Computed values

formula, system, method, remark, result
"hydroxylated monoclinic HfO2(001), with 7.6 bridging OH per nm²", "reaction O-H* + AlMe2Cl → O-AlMeCl* + CH4 (first ligand exchange), 1.06 nm² cell", transition-state theory on ωB97M-V//r²SCAN+rVV10, r2SCAN+rVV10 missed its lab check on barriers, "log10 of the rate constant of crossing the barrier in s⁻¹ (from the adsorbed state, 100 °C) 6.6; log10 of the rate constant of crossing the barrier in s⁻¹ (from the adsorbed state, 200 °C) 7.9; log10 of the rate constant of crossing the barrier in s⁻¹ (from the adsorbed state, 300 °C) 8.8; log10 of the rate constant of crossing the barrier in s⁻¹ (from the adsorbed state, 400 °C) 9.4"
"Si(100)-(2×1), with one H on each dimer atom", "reaction Si-H* + MoOCl4 → Si-MoOCl3* + HCl (ligand exchange on a hydrogen-ended surface), 1.18 nm² cell", transition-state theory on HSE06-D3(BJ)//r²SCAN+rVV10, not checked against measurements; a higher saddle may lie on the way; a more strongly bound state lies off this path; its electronic state is in doubt; the path was followed in a higher electronic state, "log10 of the rate constant of crossing the barrier in s⁻¹ (from the adsorbed state, 100 °C) 1.4; log10 of the rate constant of crossing the barrier in s⁻¹ (from the adsorbed state, 200 °C) 3.7; log10 of the rate constant of crossing the barrier in s⁻¹ (from the adsorbed state, 300 °C) 5.2; log10 of the rate constant of crossing the barrier in s⁻¹ (from the adsorbed state, 400 °C) 6.3"
otherwise H-terminated Ge(001)-(2×1), "reaction SiH2Cl* + H* → SiH2* + HCl(g) (elimination from an adsorbed fragment; the group's Cl leaves with the other site's H) at neighbouring atoms of two dimers in one row (Ge-SiH2Cl and Ge-H), surface cell area 2.56 nm²", transition-state theory on RPBE//r²SCAN+rVV10, not checked against measurements; the products lie above the transition state, "log10 of the rate constant of crossing the barrier in s⁻¹ (from the start of the path, 300 °C) -7.1; log10 of the rate constant of crossing the barrier in s⁻¹ (from the start of the path, 400 °C) -4.0; log10 of the rate constant of crossing the barrier in s⁻¹ (from the start of the path, 500 °C) -1.8"
H-terminated Si0.5Ge0.5(100)-(2×1) with one H per dimer atom, "etch step (*Si)SiH3 + *Ge-H → *Si + *Ge + SiH4(g) (SiH4 leaving, with a neighbour's H; once the site has reacted with 2 H2), reactant geometry at the Si center: r(Si-H) = 1.48, 1.48, 1.49 Å, r(Si-Si) = 2.35 Å, the 2.35 Å bond dissociates, in-plane cell area 1.22 nm²", transition-state theory on RPBE//r²SCAN+rVV10, r2SCAN+rVV10 missed its lab check on barriers; one random arrangement of the alloy, log10 of the rate constant of crossing the barrier in s⁻¹ (25 °C) -7.2; log10 of the rate constant of crossing the barrier in s⁻¹ (250 °C) 2.2; log10 of the rate constant of crossing the barrier in s⁻¹ (600 °C) 7.2
H-covered GaN(0001), "reaction H* + H* → H2(g) (recombinative desorption) at two neighbouring top atoms (Ga-H and Ga-H), H on three top atoms in four, 1.05 nm² cell", transition-state theory on r²SCAN+rVV10, this method missed its lab check on barriers, log10 of the rate constant of crossing the barrier in s⁻¹ (700 °C) 1.3; log10 of the rate constant of crossing the barrier in s⁻¹ (900 °C) 3.6; log10 of the rate constant of crossing the barrier in s⁻¹ (1100 °C) 5.2
α-cristobalite SiO2(101) with single silanols (one OH per surface Si) at 4.9 per nm², "reaction O-Hf(NEtMe)3* + HCOOH → O-Hf(NEtMe)2(O2CH)* + HNEtMe (co-reactant's ligand exchange; following O-H* + Hf(NEtMe)4 → O-Hf(NEtMe)3* + HNEtMe; the grafted Hf is bonded to one O and one OH of the surface), surface cell area 1.63 nm²", transition-state theory on HSE06-D3(BJ)//r²SCAN+rVV10, r2SCAN+rVV10 missed its lab check on barriers; a higher saddle may lie on the way; a lower path may exist; the saddle may be that of another motion, "log10 of the rate constant of crossing the barrier in s⁻¹ (from the adsorbed state, 300 °C) 7.8; log10 of the rate constant of crossing the barrier in s⁻¹ (from the adsorbed state, 400 °C) 8.5"
"clean Si(001)-2×1, with one As atom in the nearest like top site that isn't bonded to the site", "reaction SiH4(g) → SiH3* + H* (dissociative adsorption) at the two atoms of one dimer (bare Si and bare Si), 2.36 nm² cell", transition-state theory on r²SCAN+rVV10, this method missed its lab check on barriers, "log10 of the rate constant of crossing the barrier in s⁻¹ (from the adsorbed state, 800 °C) 10.7; log10 of the rate constant of crossing the barrier in s⁻¹ (from the adsorbed state, 1000 °C) 11.0"
clean Si(001)-(2×1) under −3.0% biaxial strain, "reaction C (second layer) + Si (top layer) → C (top layer) + Si (second layer) (direct exchange between the top two layers; the two bonded atoms swap places directly, with no adatom or vacancy to help), surface cell area 2.22 nm²", transition-state theory on HSE06-D3(BJ)//r²SCAN+rVV10, not checked against measurements; a bare dimer is flat rather than buckled in some state, log10 of the rate constant of crossing the barrier in s⁻¹ (400 °C) -8.4; log10 of the rate constant of crossing the barrier in s⁻¹ (600 °C) -3.4; log10 of the rate constant of crossing the barrier in s⁻¹ (800 °C) -0.3; log10 of the rate constant of crossing the barrier in s⁻¹ (1000 °C) 1.8